We ran PBE+D3(BJ) on a sheet of HfSn2S6 (C2/m) (2 layers) and found that its mean distance to the closest neighbouring atom is 2.561 angstrom, its height difference Δz between the highest and lowest atoms is 8.819 angstrom and its mean interlayer d-spacing is 5.851 angstrom.
We ran rVV10 on an atomically thin sheet of GeBi2Te4 (No. 166) (layer number N = 1) and found that its electron affinity χ is 4.4 eV.